Calculated properties

Compound  Space group  System  Theory  Remark  Result  measured
TiCu  P-6m2, #187  (11-20) slab, 8.1 Å slab  PBEsol  -  DOS within ~0.2 eV of E_F 1.216 states/eV per atom  -
zinc-blende cadmium(II) selenide  -  (110) slab, 8.8 Å slab  HSE06@PBE  -  calculated direct gap E_g,dir 2.066 eV  bulk CdSe (zincblende, F-43m): band gap 1.7 eV (300 K)
Ba3Sr  Fm-3m  -  PBE  -  mass density 3.405 g cm⁻³; mean nearest-neighbor separation 4.293 Å; a-axis lattice constant 9.915 Å; average distance between Sr and its 8 nearest neighbours 4.293 Å; average distance between Ba and its 8 nearest neighbours 4.293 Å  -
Hf3Ni2Si3  Cmcm, #63  neutral native hafnium interstitial, 48-atom simulation cell  LDA  -  DOS within ~0.4 eV of E_F 0.485 states/eV per atom  -
Ga3AlIn2N6  P31m, #157  (10-10) slab, 14.8 Å slab  HSE06@PBE  -  calculated energy band gap 2.40 eV  -
4H-metallic silver  P63/mmc, #194  (0001) slab, 4.8 Å slab  PBE  doubtful  DOS within ~0.2 eV of E_F 0.300 states/eV per atom  -
rutile HfO2  P42/mnm  (110) surface, 10.4 Å film  revPBE  -  ionization potential 6.76 eV  -
CsCNS  Pnma, #62  (100) slab, 11.9 Å slab  PBEsol  -  EA 1.32 eV  -
Ti12AlIn3N4  Im-3m, #229  carbon atom occupying a nitrogen lattice site, 12.5% C doping  PBE  -  a-axis lattice constant 8.377 Å; mean distance between the dopant and its 6 nearest neighbours 2.108 Å; change in cell volume per atom 0.388 %  -
Mg6SnZnO8  C2/m, #12  aluminum atom occupying a magnesium lattice site (site 1 of 3), 8.33% Al doping  HSE03  -  calculated largest spacing between adjacent energy levels near the Fermi level 1.649 eV; calculated energy gap between occupied and unoccupied states 0.000 eV  -
germanium(II) sulfide  R3m, #160  two-dimensional (2D) nanosheet, 1-layer  rev-vdW-DF2  -  cleavage energy 0.43 J/m^2  -
MgZn2Se3  Imm2, #44  (010) slab, 6.1 Å slab  TPSS  doubtful: it includes the strain energy of another functional's geometry  γ_surf 0.33 J/m^2  -
Cd2SeTe  P3m1, #156  -  SevenNet-0 (machine-learned potential)  -  mean atomic volume 33.1 Å³/atom  -
RuCuAl2  P4/mmm, #123  neutral carbon interstitial, 32-atom simulation cell  r2SCAN  -  DOS within ~0.4 eV of E_F 0.278 states/eV per atom  -
Al8Se5S3  Pm, #6  tin atom occupying an aluminum lattice site (site 7 of 8), 1 in every 16 substituted  RPBE+D3  doubtful: it includes the strain energy of another functional's geometry  energy of substitution 1.55 eV  -
Mg4GaBi  R-3m, #166  -  PET-MAD-S 1.6 (machine-learned potential)  -  ΔH_f -0.23 eV atom⁻¹  -